DFT results

Crystal; Space group; Method; Result
NiAlS2; I212121, No. 24; DFT (r2SCAN); incompressibility 91 GPa
Sr3Pd2Al9; Immm, No. 71; DFT (r2SCAN); resistivity × MFP, worst axis 28.5 ×10⁻¹⁶ Ω m²
Sr2InReO6; P21/c; DFT (r2SCAN); "2p orbital population per O atom (occupied states) 5.1; mean energy of the filled oxygen 2p states measured from the valence band edge -4.42 eV"
KHg2SnBr8; P-1, No. 2; r2SCAN+rVV10; "Hg–Br nearest-neighbor distance 2.53 Å; Sn–Br nearest-neighbor distance 2.71 Å; K–Br nearest-neighbor distance 3.21 Å"
Sr2GdCu2GaO7; Ima2, No. 46; r2SCAN shifted to the HSE06 gap; "index of refraction along a at a wavelength of 589 nm 1.96; refractive index for 589 nm light polarised parallel to the b-axis 2.40; refractive index along the c axis at 589 nm 2.37"
LaRh3B2; P6/mmm, No. 191; DFT (r2SCAN); "elastic stiffness C11 376 GPa; elastic stiffness C12 107 GPa; elastic stiffness C13 170 GPa; elastic stiffness C33 257 GPa; elastic stiffness C44 94.7 GPa"
KNaPb2Cl6; R3; r2SCAN+rVV10; "average volume of potassium atoms by Bader partitioning 20.9 Å³; average volume of sodium atoms by Bader partitioning 9.6 Å³; average volume of lead atoms by Bader partitioning 24.9 Å³; average volume of chlorine atoms by Bader partitioning 35.7 Å³"
Ni9Ga2Sn; P4/mmm, No. 123; DFT (r2SCAN); DOS at the Fermi level 0.59 per eV per atom
CaNiGe; P4/nmm, No. 129; DFT (r2SCAN); "ε2^inter(3 eV) 7.4; ε2^inter(5 eV) 6.3"
Cs3W2NCl10; I4/mmm, No. 139; r2SCAN+U+rVV10 shifted to the HSE06 gap; "n(0) 1.97; optical permittivity ε_opt 3.90; refractive index at 589 nm 2.14; Δn (long-wavelength limit) 0.139; birefringence value (Δn) at λ = 589 nm 0.274; photon energy hν at the 1 per micron onset of direct absorption 2.47 eV"
cubic Laves phase CePt2; -; DFT (r2SCAN); "site-projected magnetic moment of Ce 1.01 μB; site-projected magnetic moment of Pt -0.05 μB"
Ag5SbS4Cl2; Amm2, No. 38; DFT (r2SCAN); calculated min. direct gap (incl. SOC) 1.06 eV
LiBaAgSiS4; I-4, No. 82; DFT (r2SCAN); "E_hull 0.0 meV per atom; atomization energy per atom 4.21 eV/atom; mass density 3.77 g cm⁻³"
MgFeCl5; C2/c, No. 15; r2SCAN+U+rVV10; "electron density-of-states effective mass 21 m_0; effective density of states in the conduction band at 300 K 2.4e+21 per cm³; CB1–CB2 separation within the CBM spin channel 0.00 eV; mh 11 m_0; density of states effective mass of holes 12 m_0; Nv at 300 K 1e+21 per cm³"
C13H15N3O2; P-1, No. 2; r2SCAN+rVV10; "elastic stiffness C45 3.8 GPa; elastic stiffness C46 -2.1 GPa; elastic stiffness C56 -1.0 GPa"
Cs2K2OsO4; C2/m; DFT (r2SCAN); net magnetization 0.00 μB/atom
Tl8Se3Br2; C2/m; r2SCAN+rVV10; "Br-site Vzz 4.18 ×10²¹ V/m²; EFG asymmetry parameter η at the Br site 0.72; magnitude of the Br quadrupole coupling constant 31.2 MHz; frequency of the uppermost Br NQR line 16.9 MHz"
C12H6Br2Cu2FeN8; C2/c, No. 15; r2SCAN+rVV10; "electron effective mass along the b axis 2.5 m_0; conduction-band effective mass at 18° from [10−1] 3.7 m_0; conduction-band effective mass at 19° from [101] 13 m_0"
ordered CaIn0.25Ga0.75; Pmm2, No. 25; DFT (r2SCAN); "4p orbital population per Ga atom (occupied states) 2.8; occupied Ga 4p band centre relative to EF -1.64 eV"
Sr2MgPd2; Fdd2, No. 43; DFT (r2SCAN); "CIE L* 81; a* 0.00; yellowness (b*) 20; C* value in CIELAB color space 20"
Lu11Y5O24; P1; DFT (r2SCAN); "shear modulus 71.7 GPa; elastic modulus 187 GPa; Poisson ratio (ν) 0.30; mass density 8.04 g cm⁻³; bulk modulus of elasticity 159 GPa; universal elastic anisotropy index 0.09"
Y2Nb4In3C3; C2/c, No. 15; DFT (r2SCAN); "occupied In 5p band centre relative to EF -3.03 eV; 2p orbital population per C atom (occupied states) 3.2; occupied C 2p band centre relative to EF -3.89 eV"
Pd4Cu3In; I4/mmm, No. 139; DFT (r2SCAN); "4d orbital population per Pd atom (occupied states) 9.4; occupied Pd 4d band centre relative to EF -2.93 eV; 3d orbital population per Cu atom (occupied states) 9.8; occupied Cu 3d band centre relative to EF -2.24 eV; 5s orbital population per In atom (occupied states) 1.2; occupied In 5s band centre relative to EF -6.40 eV"
BaIrN; P42/mmc, No. 131; DFT (r2SCAN); "real part ε1 of the complex permittivity for 633 nm light -1.6; Im(ε) at 633 nm 4.7"
SrIrAs; I41md, No. 109; DFT (r2SCAN); "5d orbital population per Ir atom (occupied states) 8.3; occupied Ir 5d band centre relative to EF -2.46 eV; 4s orbital population per As atom (occupied states) 1.7; occupied As 4s band centre relative to EF -11.78 eV; 4p orbital population per As atom (occupied states) 3.9; occupied As 4p band centre relative to EF -3.93 eV"
Rb2Au2SeS; Amm2; r2SCAN+rVV10 shifted to the HSE06 gap; "n(0) 2.19; optical permittivity ε_opt 4.80; refractive index at 589 nm 2.31; Δn (long-wavelength limit) 0.385; birefringence value (Δn) at λ = 589 nm 0.460; Abbe value 13"
CoFe(PO4)2; P1, No. 1; r2SCAN+U shifted to the HSE06 gap; "index of refraction at 28° to the b-axis for a wavelength of 589 nm 1.89; refractive index (589 nm, 60° from c) 2.17; refractive index at 589 nm in a direction 25° from the a axis 2.40"
MnPt3; Cmmm, No. 65; DFT (r2SCAN); resistivity × MFP, worst axis 9.15 ×10⁻¹⁶ Ω m²
RbUOsO6; Imma; hybrid DFT (HSE06); calculated energy band gap 1.66 eV
Y2Pt3AuGe4; P-4m2, No. 115; DFT (r2SCAN); density of states at the Fermi level with spin-orbit coupling 0.43 per eV per atom
La2Ni3As; Fmmm; DFT (r2SCAN); "PDOS(EF) of lanthanum 5d orbitals per eV per atom of La 0.48; PDOS(EF) of lanthanum 4f orbitals per eV per atom of La 0.047; PDOS(EF) of nickel 3d orbitals per eV per atom of Ni 0.45; PDOS(EF) of arsenic 4s orbitals per eV per atom of As 0.015; PDOS(EF) of arsenic 4p orbitals per eV per atom of As 0.24"
Y5Ru3; I4/mcm; DFT (r2SCAN); resistivity × MFP, worst axis 31.3 ×10⁻¹⁶ Ω m²